First-principles data

Sc6AsS5 (010) (C2/m), 11.0 Å thick / r²SCAN / mean distance to the closest neighbouring atom: 2.552 Å / z_max − z_min of the slab's atomic positions: 9.444 Å / minimum distance between any two atoms: 2.452 Å
MgLa2Sn8 (Cmmm), Ga substituting for Sn (site 2 of 3), 1 in 24 / DFT-LDA / DOS within ~0.4 eV of EF: 0.500 states/eV per atom